First-principles data

formula, symmetry, case, functional, remark, result
Ti3Mo2 intermetallic, R-3m, -, HISS, -, atomic volume 16.1 A^3/atom
GaAlBAs3, P3m1, -, SOGGA11, doubtful: the gap is so narrow that the bands may be inverted, mh* (harmonic average over directions) 0.155 mₑ
HfGaAl intermetallic, Imma, -, WC, -, electronic DOS in a window of about ±0.2 eV centered on the Fermi energy 0.324 states/eV per atom
TaNb6Zn intermetallic, Pm-3, -, MACE-MPA-0 (machine-learned potential), -, atomic volume 17.9 A^3/atom
Ag5Sn intermetallic, C2, biaxially strained by -1% in the (100) plane, PBEsol, -, lowest optical-branch frequency at the BZ center (negative for an imaginary mode) 68.54 cm-1
AgHg2AlS4 (silver mercury aluminum sulfide), I-42m, -, PET-OMat-S+D3(BJ) (machine-learned potential), without LO-TO splitting, highest-frequency Γ mode without LO–TO splitting 425 cm-1
YNb2Ni2 intermetallic, I4/mmm, -, N12, -, atomic volume 17.4 A^3/atom
FeIr2Cd3 intermetallic, P4/mmm, -, HSE06, not the ground state, atomic volume 16.7 A^3/atom